| crystal | space group | theory | E_form [eV/atom] |
|---|---|---|---|
| monoclinic Cs3F6La | P21/c, No. 14 | DFT (PBE) | -3.3 |
| cubic AcKTe2 | Fm-3m, No. 225 | r2SCAN+rVV10 | -1.6 |
| tetragonal MnGeN2 (manganese germanium nitride) | P-4m2, No. 115 | r2SCAN+rVV10 | -0.4 |
| cubic F4K3Na | Pm-3m, No. 221 | HSE06 hybrid DFT | -2.7 |
| rhombohedral S3TaTl | R3m, No. 160 | r2SCAN meta-GGA | -0.8 |
| orthorhombic GaIrNb2Zn2 | Cmcm, No. 63 | r2SCAN meta-GGA | -0.4 |
| orthorhombic Al3Ga3MoPt | Cmmm, No. 65 | r2SCAN meta-GGA | -0.3 |
| tetragonal CoH5Na2 | P4/mmm, No. 123 | DFT (PBE) | -0.2 |